Computed values

compound	case	theory	remark	excess stress per surface in the direction of the 5.09 Å cell edge (positive values tensile) [N/m]	excess stress per surface transverse to the 5.09 Å cell edge (positive values tensile) [N/m]	unsigned excess shear stress τ per film face along the cell's 5.09 Å side [N/m]
substrate-free ultrathin HfO2 film (polar orthorhombic Pmn21 parent phase, (101) orientation, 6 cation layers)	indexed on a 3.4 × 5.1 × 3.8 Å cell, with 2 H2O taken up on each face per 26 Å² cell, faces named by its polarization as cut	r2SCAN+rVV10	not checked against measurements; the film left that phase as it relaxed, and what it became depends on the search	-0.53	-5.55	0.00